DFT results

Formula & Symmetry & System & Method & Remark & Energy of formation [eV] \\
\hline
Pd$_7$Pt$_2$ & P-31m & neutral palladium monovacancy (VPd) (next to 10 Pd and 2 Pt), palladium-rich, 27 atoms/cell & HSE06 & doubtful: it includes the strain energy of another functional's geometry & 1.2 \\
TaTi$_2$HfN$_4$ & Pmm2 & neutral antisite titanium on the tantalum sublattice (TiTa), 32-atom simulation cell, with respect to the elemental phases & r²SCAN & - & -1.1 \\
ordered Zr$_{0.25}$Ti$_{0.75}$Pd$_3$ & P4/mmm & neutral palladium monovacancy (VPd) (site 4 of 5), 32-atom simulation cell, with respect to the elemental phases & r2SCAN+SOC & doubtful: it includes the strain energy of another functional's geometry & 2.2 \\
Sn$_3$ZnPt$_4$Ca$_2$ & P-4m2 & neutral native platinum interstitial (Pt$_{i}$), 30-atom simulation cell, with respect to the elemental phases & BEEF-vdW & doubtful: it includes the strain energy of another functional's geometry & 0.6 \\
ZrFe$_2$O$_5$ & Cmcm & neutral oxygen monovacancy (VO) (next to 2 Fe and 2 Zr), 48-atom simulation cell, with respect to the elemental phases & HSE06 & doubtful: it includes the strain energy of another functional's geometry & 5.8 \\
Lu$_2$CaO$_4$ & Fd-3m & neutral lutetium monovacancy (VLu), 28-atom simulation cell, with respect to the elemental phases & GGA-PBEsol & - & 12.9 \\
MnRaTeO$_6$ & P312 & neutral xenon interstitial (Xe$_{i}$), 27-atom simulation cell, with respect to the elemental phases & r2SCAN+rVV10 & doubtful: it includes the strain energy of another functional's geometry & 4.2 \\
MoTa$_3$AsP$_3$ & Amm2 & neutral native arsenic interstitial (As$_{i}$), 24-atom simulation cell, with respect to the elemental phases & HSE06 & doubtful: it includes the strain energy of another functional's geometry & 6.8 \\
ordered LaPd$_2$In$_{0.5}$Al$_{1.5}$ & C222 & neutral antisite indium on the lanthanum sublattice (InLa), 30-atom simulation cell, with respect to the elemental phases & OFR2 & doubtful: it includes the strain energy of another functional's geometry & 2.5 \\
Al$_6$Ba$_5$ & P-6m2 & neutral antisite aluminum on the barium sublattice (AlBa) (14-fold site), aluminum-rich, 33 atoms/cell & r²SCAN & - & 1.3 \\
ordered In$_{0.875}$Ga$_{0.125}$P$_{0.875}$Sb$_{0.125}$ & Cm & neutral phosphorus monovacancy (VP) (site 4 of 7), 32-atom simulation cell, with respect to the elemental phases & GGA-PBEsol & doubtful & 1.9 \\
La2PdZn4Ga3 & P-4m2 & neutral Ga-on-La antisite, 30-atom cell, from the pure elements & OFR2 & doubtful: it includes the strain energy of another functional's geometry & 3.6 \\